Simulation summary

When RhAsSe [#198] (+1.5% biaxial strain in the (111) plane) is calculated with r²SCAN, the volume is 18.1 A^3/atom.

When MnSi₂ [#225] is calculated with SCAN, the density of states within about 0.2 eV of the Fermi energy is 0.441 states/eV per atom, the mean Fermi speed is 6.164 10⁵ m/s, the spin polarization ratio near the Fermi energy is -26.39 % and the largest local spin magnetic moment μ_spin is 2.063 μ_B.